Sc₂CF₂ [P3̄m1], freestanding sheet, 1 layer
functional: r2SCAN+D3(BJ)
cleaving energy: 0.51 J/m^2

ordered GeS₀.₄Se₀.₂Te₀.₄ [Cm], (010) surface plane, 4.0 Å film
functional: WC
theoretical VBM–CBM gap: 0.82 eV

Ca₃Ir₂Ge₄ [C2/m]
functional: PBEsol
DOS within ~0.4 eV of EF: 0.417 states/eV per atom

DyNi₂P₂ [I4/mmm], (100) surface plane, 3.8 Å film
functional: PBEsol
surface energy γ: 1.66 J/m^2